Simulation summary

adsorbed Ni cluster of size n = 3 on Ir(111), lowest-energy structure lying parallel to the surface; r2SCAN+rVV10; shortest Ni-Ni bond length in the cluster: 2.48 Å; distance to the nearest surface Ir atom: 2.44 Å; Bader net charge on the supported cluster (positive = electron-deficient): 0.77 e; net spin magnetization of the cluster by Hirshfeld partitioning: 2.7 μB; energy to detach the cluster from the support with its shape held frozen (positive if bound): 8.90 eV